CoWF6 (space group R-3) | DFT-r2SCAN | net spin moment: 0.12 μB/atom
Ta$_{2}$ZrSiC$_{4}$ (space group P3m1) | DFT-HSE06 | electronic DOS in a window of about ±0.2 eV centered on the Fermi energy: 0.459 states/eV per atom | polycrystalline shear modulus in the Voigt-Reuss-Hill approximation: 61.47 GPa | E$_{VRH}$: 166.5 GPa | single-crystal elastic constant C11: 294.0 GPa | single-crystal elastic constant C12: 146.7 GPa | single-crystal elastic constant C13: 145.0 GPa
TlAg$_{2}$KSe$_{2}$ (space group P$\bar{3}$m1) | GAM | B$_{0}$: 23 GPa
InAs$_{7}$O$_{12}$ (space group P1) | r²SCAN+D3(BJ) | V/N: 14.7 Å³ per atom
Al$_{6}$TiCo (space group P$\bar{6}$m2) | MACE-MPA-0 (machine-learned potential) | polycrystalline shear modulus in the Voigt-Reuss-Hill approximation: 51.27 GPa | E$_{VRH}$: 134.5 GPa | single-crystal elastic constant C11: 189.6 GPa | single-crystal elastic constant C12: 116.7 GPa | single-crystal elastic constant C13: 58.33 GPa | single-crystal elastic constant C33: 226.1 GPa
Nb2ReS6 (space group Cm) | rVV10 | formation enthalpy: -1.06 eV/atom
AgGaP2Se6 (space group P-31c), +1% biaxial strain in the (0001) plane, other dimensions held | r²SCAN+D3(BJ) (remark: doubtful) | directionally averaged hole effective mass (harmonic mean): 0.951 m_e
Ti3Sn (space group Cmcm) | revTPSS | electronic DOS in a window of about ±0.2 eV centered on the Fermi energy: 0.940 states/eV per atom
WSr$_{2}$O$_{4}$ (space group I4/mmm), +1% (100) biaxial strain | MACE-MPA-0 (machine-learned potential) | E$_{strain}$: 1.683 meV atom⁻¹ | direction-averaged in-plane stress σ$_{ip}$ (positive for tension): 1.723 GPa
Pb4Sn3S6Se (space group Cm) | DFT-PBEsol | formation enthalpy: -0.51 eV/atom
NiAuIn (space group Imma), +0.8% uniaxial strain along [010] | DFT-r2SCAN | electronic DOS in a window of about ±0.2 eV centered on the Fermi energy: 0.433 states/eV per atom | E$_{strain}$: 0.198 meV atom⁻¹ | applied uniaxial stress (σ > 0 for tension): 0.592 GPa
Pd$_{7}$Ir (space group Fm$\bar{3}$m) | DFT-PBEsol | frequency of the lowest Γ-point optical mode (negative values denote imaginary frequencies): 104.1 cm^-1
CaF$_{2}$ (space group P6$_{3}$/mmc), 12 GPa | DFT-HSE06 | theoretical lowest direct band-gap energy E$_{dir}$: 8.827 eV [measured: CaF2 (fluorite, Fm-3m) at ambient pressure: smallest direct gap = 11.7 eV (single crystal, Γ15-Γ1 interband transition, above exciton peak, reflection spectra)]
In$_{2}$ZnPdIr$_{2}$Ti$_{3}$ (space group Amm2), at the lattice parameters of Zr$_{3}$Ir$_{2}$PdZnIn$_{2}$ | DFT-r2SCAN | electronic DOS in a window of about ±0.2 eV centered on the Fermi energy: 0.705 states/eV per atom
C$_{5}$H$_{10}$N$_{2}$NiO$_{8}$ (space group P$\bar{1}$), 4 GPa | rVV10 (remark: doubtful: the cell isn't fully relaxed) | net spin moment: 0.08 μB/atom
In7GaSe4S4 (space group P3m1), +3% biaxial strain in the (0001) plane | evGW0@r²SCAN | theoretical lowest direct band-gap energy E$_{dir}$: 0.964 eV